{"formula": "Mo(110), with half a layer of O in threefold hollows (2×1)", "case": "surface Mo atom (bonded to H, 2 O and 10 Mo; 1.1 Å below the adsorbate-free surface's top heavy atom) beside reacted SiH4 (split into SiH3 (on O) and H (on Mo)), coverage 0.89 per nm²", "xc": "r2SCAN on r2SCAN+rVV10 geometries", "remark": "other products may be lower", "Mo Bader charge (ground state) [e]": 0.60, "q_Bader(Mo) with the core hole (hole charge included) [e]": 0.15}